Simulation summary

- ZrTa$_{2}$ (space group Fd$\bar{3}$m, cubic): r2SCAN electronic density of states near the Fermi level (within about 0.2 eV) 2.139 states/eV per atom, directionally averaged bare plasma frequency 4.125 eV, (ρλ)_avg over directions 7.182 10⁻¹⁶ Ω m²
- Sr$_{2}$SnPbSi (space group Pm, monoclinic), ε$_{biax}$ = +2.4% in the (010) plane, all other strains zero: r2SCAN electronic density of states near the Fermi level (within about 0.2 eV) 0.402 states/eV per atom, strain-induced change in total energy 10.39 meV per atom, ⟨σ$_{∥}$⟩ (tension positive) 2.031 GPa
- Tl$_{4}$IrO$_{4}$ (space group C2/m, monoclinic): r2SCAN (remark: doubtful: two programs disagree under PBEsol) electronic density of states near the Fermi level (within about 0.2 eV) 0.138 states/eV per atom
- BaCaCuAg (space group Amm2, orthorhombic): r2SCAN+SOC electronic density of states near the Fermi level (within about 0.2 eV) 0.621 states/eV per atom, average Fermi velocity 4.397 10⁵ m/s
- SrNb2Pt2 (space group I4/mmm): r2SCAN+SOC electronic density of states near the Fermi level (within about 0.2 eV) 1.103 states/eV per atom
- Zr2Ge (space group I4/mcm): HSE06 electronic density of states near the Fermi level (within about 0.2 eV) 0.403 states/eV per atom, G$_{H}$ 97.44 GPa, Young's modulus (Voigt–Reuss–Hill average) 233.9 GPa, elastic stiffness c11 249.2 GPa, elastic stiffness c12 70.66 GPa, elastic stiffness c13 68.66 GPa
- Ta$_{2}$Se (space group P4/nmm, tetragonal), +1% (001) biaxial strain: r2SCAN+D3(BJ) electronic density of states near the Fermi level (within about 0.2 eV) 0.567 states/eV per atom, strain-induced change in total energy 3.969 meV per atom, ⟨σ$_{∥}$⟩ (tension positive) 3.494 GPa
- SrAu2 (space group Fd-3m): PBEsol electronic density of states near the Fermi level (within about 0.2 eV) 0.660 states/eV per atom, directionally averaged bare plasma frequency 4.591 eV, (ρλ)_avg over directions 13.21 10⁻¹⁶ Ω m²
- VPdSb (space group F-43m), at 2.5 GPa: MS-PBEl electronic density of states near the Fermi level (within about 0.2 eV) 0.556 states/eV per atom, average Fermi velocity 2.535 10⁵ m/s, spin polarisation of the electronic states near the Fermi level 83.23 %, maximum local spin moment 2.070 μ_B
- FeTe (space group P63/mmc), on the lattice of PdTe: PBEsol electronic density of states near the Fermi level (within about 0.2 eV) 1.553 states/eV per atom, average Fermi velocity 2.178 10⁵ m/s, spin polarisation of the electronic states near the Fermi level -62.73 %, maximum local spin moment 2.532 μ_B [measured: unstrained FeTe (P4/nmm): ordered moment 2.3 μB (for Fe, approximate)]
- Ti$_{2}$MoAl (space group P4$_{2}$/mmc, tetragonal): LDA electronic density of states near the Fermi level (within about 0.2 eV) 1.370 states/eV per atom
- AgInSn (space group P6$_{3}$mc, hexagonal): LDA (VWN) electronic density of states near the Fermi level (within about 0.2 eV) 0.466 states/eV per atom
- Mo3Nb (space group Cmcm), on the lattice of Ta3Nb: r2SCAN+D3(BJ)-ATM+SOC electronic density of states near the Fermi level (within about 0.2 eV) 0.484 states/eV per atom
- A15 V$_{3}$Ir, ε$_{biax}$ = +3.6% in the (111) plane, all other strains zero: LDA electronic density of states near the Fermi level (within about 0.2 eV) 0.739 states/eV per atom
- Ag5Al (space group P4/mmm), at 1.5 GPa: HSE06 electronic density of states near the Fermi level (within about 0.2 eV) 0.243 states/eV per atom
- Zr$_{3}$Ga (space group Pm$\bar{3}$n, cubic): SG4 electronic density of states near the Fermi level (within about 0.2 eV) 1.147 states/eV per atom
- NbIrLi (space group P$\bar{6}$2m, hexagonal), in the NbIrZn lattice: MS2 (remark: doubtful) electronic density of states near the Fermi level (within about 0.2 eV) 0.804 states/eV per atom
- Zr$_{2}$InN MAX phase, +0.75% (0001) biaxial strain: r2SCAN electronic density of states near the Fermi level (within about 0.2 eV) 0.412 states/eV per atom, strain-induced change in total energy 1.475 meV per atom, ⟨σ$_{∥}$⟩ (tension positive) 1.792 GPa
- La2NiZn (space group Fm-3m): BLYP electronic density of states near the Fermi level (within about 0.2 eV) 0.931 states/eV per atom, average Fermi velocity 3.850 10⁵ m/s
- Zr$_{2}$Si (space group I4/mcm, tetragonal), +1.6% (001) biaxial strain: SCAN electronic density of states near the Fermi level (within about 0.2 eV) 0.444 states/eV per atom
- VBiTe (space group Pmn2$_{1}$, orthorhombic): BEEF-vdW (remark: not the ground state) electronic density of states near the Fermi level (within about 0.2 eV) 0.698 states/eV per atom, spin polarisation of the electronic states near the Fermi level -24.90 %, maximum local spin moment 1.928 μ_B
- Si$_{7}$C (space group P$\bar{4}$m2, tetragonal), at 10 GPa: GFN1-xTB (tight binding) electronic density of states near the Fermi level (within about 0.2 eV) 0.048 states/eV per atom
- A15 Ti$_{3}$Ir (space group Pm$\bar{3}$n, cubic), +2.4% (001) biaxial strain: r2SCAN electronic density of states near the Fermi level (within about 0.2 eV) 1.125 states/eV per atom, strain-induced change in total energy 2.035 meV per atom, ⟨σ$_{∥}$⟩ (tension positive) 1.671 GPa
- Ti3Zr3Au2 (space group R32): HISS electronic density of states near the Fermi level (within about 0.2 eV) 0.596 states/eV per atom
- rock-salt HfC (space group Fm$\bar{3}$m, cubic): HSE06 electronic density of states near the Fermi level (within about 0.2 eV) 0.091 states/eV per atom
- W5Ta4 (space group C2/m): PBEsol electronic density of states near the Fermi level (within about 0.2 eV) 0.558 states/eV per atom, G$_{H}$ 107.5 GPa, Young's modulus (Voigt–Reuss–Hill average) 284.5 GPa, polycrystalline Poisson's ratio ν (Hill average) 0.324, polycrystalline longitudinal elastic wave velocity v$_{l}$ 4.727 km/s, isotropic aggregate V$_{S}$ 2.413 km/s
- Cd$_{5}$Ag (space group P$\bar{6}$m2, hexagonal): r2SCAN+rVV10 (remark: doubtful) electronic density of states near the Fermi level (within about 0.2 eV) 0.184 states/eV per atom
- corundum-type V$_{2}$O$_{3}$ (space group R$\bar{3}$c, rhombohedral), [0001] axis strained uniaxially by +1.6%: r2SCAN+rVV10 electronic density of states near the Fermi level (within about 0.2 eV) 0.500 states/eV per atom, spin polarisation of the electronic states near the Fermi level 100 %, maximum local spin moment 1.658 μ_B [measured: unstrained V2O3 (R-3c): ordered moment 1.2 μB (for V)]
- TiSnS$_{2}$Te$_{2}$ (space group P3m1, trigonal): HSE06+D3(BJ) electronic density of states near the Fermi level (within about 0.2 eV) 0.167 states/eV per atom
- Sc$_{2}$Se (space group P6$_{3}$mc, hexagonal), in the Sc$_{2}$S lattice: TASK electronic density of states near the Fermi level (within about 0.2 eV) 0.843 states/eV per atom
- Rh (space group P6$_{3}$/mmc, hexagonal): MS2 electronic density of states near the Fermi level (within about 0.2 eV) 1.349 states/eV per atom, ΔE vs. FCC 35.11 meV per atom
- ScZr5 (space group P-62m): WC electronic density of states near the Fermi level (within about 0.2 eV) 0.773 states/eV per atom